formula  symmetry  case  functional  formation energy E_f [eV]
AuRbCsP  Ama2  neutral cesium on the rubidium site (Cs_{Rb}), 32-atom cell, from the pure elements  r²SCAN  -0.04